DFT results

| Compound | System | Functional | Remark | Nearest-neighbor Ar-Mg distance (charge state +2) [Å] |
|---|---|---|---|---|
| MgO | Ar at an interstitial site (Arᵢ) | DFT-HSE06 | the guest may have taken a host atom's site | 2.32 |